Calculated properties

vanadium–rhodium neutral-atom pair in isolation, lowest state found, a positive value means Rh is the positive end of the dipole
functional: scalar-relativistic r2SCAN
dipole moment at R = 0.6 Å: -2.56 D
dipole moment at R = 0.7 Å: -2.11 D
dipole moment at R = 0.8 Å: -2.03 D
dipole moment at R = 0.9 Å: -2.25 D
dipole moment at R = 1 Å: -2.51 D
dipole moment at R = 1.1 Å: -2.55 D

freestanding (011)-oriented ZrO2 thin film 8 cation layers thick, cut from the ferroelectric orthorhombic Pca2_1 phase, biaxially strained by +1.5%, positive and negative faces capped with OH⁻ and H⁺ respectively, 1 of each per 39 Å² cell, polar axis [001]
functional: r2SCAN+rVV10
remark: not checked against measurements
cation sublattice layer spacing L7–L8 (L1 at the positive face of the polarization P): 1.569 Å

the gas-phase reaction VBr2 → VBr + Br
functional: a collision-limit estimate on PBE0-D3(BJ)
remark: not checked against measurements
log10 of the upper limit to the high-pressure-limit rate constant (s⁻¹) at 200 °C: -26.4
log10 of the upper limit to the high-pressure-limit rate constant (s⁻¹) at 300 °C: -18.9
log10 of the upper limit to the high-pressure-limit rate constant (s⁻¹) at 400 °C: -13.6

α-cristobalite SiO2(101) surface with 2.4 trimethylsiloxy and 2.4 OH groups per nm², band of the rock of CH3 bonded to Si (mixed with the antisymmetric Si-C stretch of CH3 bonded to Si; motion of the slab's own bonds; the 3rd highest in wavenumber of 3 such; 12 modes per cell), supercell cross-section 1.6 nm²
functional: r2SCAN+rVV10
remark: not checked against measurements; one of several forms of this termination; less sure, as it couples to atoms that were held
IR band intensity per simulation cell (electric field along the surface normal): 4.0 km/mol

AlCu3 (space group Pmmn), Al self-interstitial (Al_i), with lattice parameters ordered a < b
functional: LAK + defect scattering theory
remark: not checked against measurements; may not be converged with the cell's size; a host atom left its site as it relaxed; may depend on the cell's size; another form has nearly the same energy
direction-averaged residual resistivity per atomic percent in the dilute limit: 8.61 μΩ cm per at.%

gaseous Ta(CF3)Cl4, name: tetrachloro(trifluoromethyl)tantalum
functional: ωB97X-D3(BJ)
energy of zero-point vibrations: 0.519 eV

titanium(III) nitride (TiN) (space group Fm-3m), randomly located titanium vacancy defects (V_Ti), c = 12.0/100 per lattice site, or 24% relative to Ti sites only, static ions, directional average
functional: r2SCAN + Kubo-Greenwood on PBEsol geometries
remark: not checked against measurements; the cells have too few levels near the Fermi level for a sure extrapolation; the true value may be far higher, owing to localization
residual resistivity ρ_0: 961 μΩ·cm
ratio of residual resistivity ρ_0 to defect content: 80 μΩ cm per % of sites

InGaZnO4 in a low-density amorphous state at 5.53 g/cm³, O atom (bonded to 2 In, 1 Ga and 1 Zn; 3.28 Å from the defect) at an O vacancy (charge 0; the missing O was bonded to 2 In and 2 Ga; nearest metals Ga at 1.7 Å, In at 1.8 Å, In at 2.4 Å, Ga at 2.5 Å and In at 3.3 Å)
functional: DFT-r2SCAN
remark: not checked against measurements; a learned potential made the glass; with the core hole its sign may differ
initial-state oxygen 1s core-electron binding energy minus its mean value in the film without defects: 0.02 eV
initial-state oxygen 1s core-electron binding energy minus that of the same atom without the defect: -0.12 eV

gallium mononitride (GaN) (space group P63mc), ordered substitutional alloy with Sc occupying 1/2 of the Ga sites, wurtzite-derived GaScN2 cell in P3m1, no net charge, (0001) planes fully occupied by scandium, shear loading along [-12-10] on (10-10), relaxed so that only the applied shear stress remains
functional: DFT-r2SCAN
shortest Ga–N bond length at peak stress among bonds present in the unstrained crystal: 1.94 Å
maximum Ga–N bond length at peak stress (bonds as defined in the unstrained crystal): 2.09 Å
shortest Sc–N bond length at peak stress among bonds present in the unstrained crystal: 2.04 Å
maximum Sc–N bond length at peak stress (bonds as defined in the unstrained crystal): 2.14 Å

Si(100)-(2×1), with one OH and one H on each dimer, and every OH on the same side of the row, band of the rock of CH3 bonded to C (mixed with the skeletal bend at N bonded to two C and Hf; skeletal bend at Hf bonded to three N and O; the 3rd highest in wavenumber of 3 such; one mode per cell) at the reacting site after the step O-H* + Hf(NEtMe)4 → O-Hf(NEtMe)3* + HNEtMe, 1.2 nm² cell
functional: DFT-PBEsol
remark: not checked against measurements; the product may have lower forms; rough, from few k-points
IR intensity per cell summed over both in-plane directions: 25 km/mol

gas-phase dissociative electron attachment e⁻ + BMe(OH)2 → BMe(OH) + OH⁻
functional: ωB97M-V//ωB97X-D3(BJ)
remark: not checked against measurements
thermochemical threshold at 0 K: 4.65 eV

the reaction CH3OH* → CH2OH* + H* on Ni(111)
functional: harmonic transition-state theory on RPBE//rev-vdW-DF2
log10 of the rate constant of the forward reaction in s⁻¹ at 200 °C: 4.5
log10 of the rate constant of the forward reaction in s⁻¹ at 300 °C: 5.9
log10 of the rate constant of the forward reaction in s⁻¹ at 400 °C: 6.9
lg(k_rev/s⁻¹) at 300 °C, site-normalised, unit coverages: 9.5
log10 of the probability of reaction per surface impingement from the gas at 300 °C: -10.5

the reaction CH3CH2CHCH2* → CH3CHCHCH2* + H* on Ru(0001)
functional: rev-vdW-DF2
C-H bond length in the transition state (breaking bond): 1.43 Å
modulus of the imaginary harmonic frequency of the transition structure on a rigid slab: 735 cm⁻¹
q_ads(TS), net Bader charge: -0.25 e
ZPE correction to E_a,fwd: -0.10 eV

amorphous AlN, reaction Al-N + HCl → Al-Cl + H-N of one molecule with one Al-N bond, at one 1.86 Å bond picked for a low transition state and for a low product, with the attacked Al bonded to 4 N, and the leaving N to 4 Al at angles of 86°, 107° and 162° to the bond, in the product
functional: r2SCAN+rVV10
remark: a learned potential made the glass; other bonds change too; the molecule falls apart with no barrier; the attacked bond doesn't fully break
Al(attacked)–N(leaving) distance: 2.00 Å
Al···Cl separation of the attacked centre and the guest molecule's Cl: 2.57 Å
distance between the Cl of the molecule and the transferred H: 2.22 Å
internuclear distance r from the migrating H to the leaving-group N: 1.04 Å

Ti(C2H5)I3* -> Ti(C2H4)I3* + H* on γ-TiAl(110) with Al termination
functional: harmonic transition-state theory on RPBE//rev-vdW-DF2
remark: may include the slab's own magnetism; further bonds break past the saddle
log10 of the rate constant of the forward reaction in s⁻¹ at 200 °C: 5.0
log10 of the rate constant of the forward reaction in s⁻¹ at 300 °C: 6.4
log10 of the rate constant of the forward reaction in s⁻¹ at 400 °C: 7.4
lg(k_rev/s⁻¹) at 300 °C, site-normalised, unit coverages: 7.7

SiHN(C(CH3)(NCH3))(CH3) adsorbed on Si-terminated MnP-type RhSi(011) (axes b < a < c)
functional: RPBE//rev-vdW-DF2
remark: the same calculation in rev-vdW-DF2 missed its lab check
energy of formation from CH4(g), NH3(g), SiH4(g) and H2(g): 3.91 eV

Mo2N (space group I41/amd), free-standing 0.79 nm thick (001) film, 12 atomic layers
functional: PBEsol on rescaled r2SCAN geometries
density of states at the Fermi level: 0.448 states/(eV atom)

the gas-phase dissociation InCl2(OH2) → InCl(OH2) + Cl
functional: CCSD(T)//ωB97X-D3(BJ)
remark: not checked against measurements
bond strength (BDE, 0 K): 2.03 eV

amorphous In-Zn mixed oxide with a molar In-to-Zn ratio of 1:1, O atom (bonded to 2 In and 2 Zn; 2.47 Å from the defect) at interstitial H (charge -1; as a hydroxyl; nearest metals In at 2.6 Å, Zn at 2.6 Å, In at 2.6 Å, Zn at 2.7 Å and In at 2.9 Å)
functional: HSE06 on r2SCAN geometries
remark: such values missed their lab check; a learned potential made the glass; it may ionize in a larger cell; metals trap two of the electrons, and in HSE06 such forms are almost never as stable as charge +1
C_Q (e²qQ/h) of ¹⁷O: 2.94 MHz

t-phase HfO2 (space group P42/nmc) with 6.25 cation% Sn, σ = 0, single SQS configuration, Hf30Sn2O64
functional: DFT-PBEsol
remark: not checked against measurements
shortest edge length of the pseudo-cubic unit cell: 5.056 Å
intermediate-length cell edge in the pseudocubic setting: 5.058 Å
longest pseudocubic lattice parameter: 5.199 Å

clean Cu(111), full inhibitor layer of 1,2-ethanedithiol (bound by ethanedithiol → C2H5S2* + ½ H2), 6.1 molecules per nm² in a 1.48 nm² surface cell
functional: r2SCAN+rVV10
remark: this method missed its lab check on layers' densities and losses
layer-averaged reaction energy per molecule: -1.55 eV
re-adsorption reaction energy of the least strongly bound molecule: -1.80 eV

polar orthorhombic ZrO2 whose cation sites are 12.5% Gd and 6.25% Si, with 3.12% of the O sites vacant to compensate, 0 GPa, Zr26Gd4Si2O62 quasirandom supercell, single configuration, single domain, 1-axis on the long axis, 3-axis on the polarization vector as defined from cubic fluorite
functional: DFT (LDA)
remark: not checked against measurements; the polar phase is strongly distorted
elastic stiffness coefficient c11 (Voigt notation): 325 GPa
elastic stiffness coefficient c22 (Voigt notation): 368 GPa
elastic stiffness coefficient c33 (Voigt notation): 345 GPa
elastic stiffness coefficient c23 (Voigt notation): 124 GPa
elastic stiffness coefficient c13 (Voigt notation): 113 GPa
elastic stiffness coefficient c12 (Voigt notation): 132 GPa

bare bixbyite In2O3(111), reaction In(SCH3)2* + CH3SH(g) → In(SCH3)3* + H* (on O) at a top In atom (originally bonded to 5 O), 1.78 nm² cell
functional: RPBE//r2SCAN+rVV10
remark: not checked against measurements; a state may be metastable
ΔE_rxn for the ligand-uptake step: -1.04 eV

gas-phase dissociative attachment (e + ZrF(OH)2 → OH + ZrF(OH)⁻)
functional: r2SCAN-D4//ωB97X-D3(BJ)
remark: not checked against measurements
thermochemical threshold at 0 K: 4.95 eV

HfZrO4 (space group Cmmm), Si on O's site, on the 4g site with 1 Hf + 2 Zr neighbours at a mean 2.10 Å, with the pure elements as reservoirs
functional: r2SCAN with HSE06 band edges
remark: an unsure finite-size correction; not checked against measurements
defect formation energy at mid-gap: 3.94 eV
favored charge state for the Fermi level at the gap center: 6 e

Ni substituting for Al at the Σ3 (111)[1-10] symmetric tilt grain boundary in CsCl-type RhAl, one solute atom per 0.61 nm²
functional: DFT-PBEsol
remark: not checked against measurements
minimum segregation energy over all sites, relative to a substitutional site in bulk RhAl (negative if bound): -0.28 eV

clean monoclinic HfO2(-111) surface, N atom (in C2H6N; bonded to 2 C, and to Hf of the surface) of the adsorbed product of the step HfCp(NMe2)3 → Hf(C5H5)(NMe2)2* + NMe2*, adsorbate coverage of 0.76 per nm²
functional: r2SCAN+rVV10
remark: the product may have lower forms
bond distance R(N–C): 1.45 Å
r(N_ads–Hf_surf): 2.08 Å
height z (z = 0 at the top heavy atom of the adsorbate-free surface): 1.3 Å

electron-attachment-induced fragmentation of vapor-phase SiClBr2 into SiClBr⁻ and neutral Br
functional: ωB97M-V//ωB97X-D3(BJ)
remark: not checked against measurements
thermochemical threshold at 0 K: 0.75 eV

ferroelectric LiNbO3 (space group R3c), interstitial As
functional: DFT-HSE06
remark: a lower state may be missing; the guest may have taken a host atom's site; a further charge may be stable; this method missed its lab check
highest stable charge state: 5 e

gas-phase reaction Zr(nBu)(NMe2)3 → Zr(NMe2)3 + nBu
functional: a collision-limit estimate on ωB97M(2)//PBE0-D3(BJ)
remark: not checked against measurements
log10 of the upper limit to the high-pressure-limit rate constant (s⁻¹) at 200 °C: -12.3
log10 of the upper limit to the high-pressure-limit rate constant (s⁻¹) at 300 °C: -6.6
log10 of the upper limit to the high-pressure-limit rate constant (s⁻¹) at 400 °C: -2.6

rearranged form of bare C54-TiSi2(001), after adsorbing 0.6 H per nm², 1.57 nm^2 surface supercell
functional: rev-vdW-DF2//r2SCAN+rVV10
electron work function: 4.53 eV
ΔWF vs. unmodified surface: -0.06 eV

TaF(OH) → TaF + OH (gas phase)
functional: ωB97M-V//ωB97X-D3(BJ)
remark: not checked against measurements; a ground state's spin is unsure
bond strength (BDE, 0 K): 5.30 eV